Simulation summary

compound & symmetry & case & functional & result \\
\hline
Be$_2$HgZnS$_4$ & Cm & - & r²SCAN-L & calculated minimum direct band gap 2.004 eV \\
Ba$_2$Ca$_2$Ag$_4$TeS$_3$F$_4$ & I4mm & - & SevenNet-l3i5 (machine-learned potential) & formation energy -1.97 eV per atom \\
Ga$_2$AlN$_3$ & P$\bar{4}$m2 & neutral $\mathrm{V_{Ga}}$ (site 3 of 3), 48-atom supercell & DD-RSH-CAM & calculated energy of the lowest unoccupied state relative to the highest occupied state 0.857 eV; net spin magnetisation per cell 3 μ_B; maximum site-projected spin moment 0.602 μ_B \\
MgSnP & P4/nmm & (100) surface, 17.5 Å film & v2-sregTM & work function 3.91 eV \\